formula & method & remark & result \\
\hline
MoP$_{2}$(010) with a cubic NbN(100) overlayer & r2SCAN+rVV10 & - & work of separation 1.51 J/m²; shortest distance across 2.58 Å; contact potential -1.65 eV \\
monolayer SnSe on Cu(100) & r2SCAN+rVV10 & - & unrelaxed work of separation 1.195 J/m²; spacing 2.397 Å; work function of the contact 4.632 eV; change of vacuum level on adding the sheet -0.546 eV \\
film of Rh(111) on ZrO$_{2}$(101) (tetragonal zirconia structure) & r2SCAN+rVV10 & - & spacing 2.00 Å \\
TaNi$_{3}$/4H-SiC(000-1) interface & r2SCAN with HSE06 band edges & this method failed its lab check & electron barrier 1.28 eV; hole barrier 1.86 eV \\
largely disordered IrZr on amorphous ZrO2 with 2 O/nm² between them & r2SCAN with HSE06 band edges & a learned potential made the glass; doubtful & hole barrier 4.217 eV \\
film of Au(111) on Al-terminated Ti$_{2}$AlN(0001) (211 MAX structure) & r2SCAN+rVV10 & - & spacing 1.99 Å \\
Ta$_{0.6}$Dy$_{0.4}$O$_{2.1}$ on 4H-SiC & r²SCAN & a learned potential made the glass & insulator density 7.640 g/cm³; insulator's optical permittivity 3.788 \\
V$_{5}$Si$_{3}$/Si(110) interface, with Pt segregated at the interface & r2SCAN with HSE06 band edges & this method failed its lab check & electron barrier 0.76 eV; hole barrier 0.36 eV \\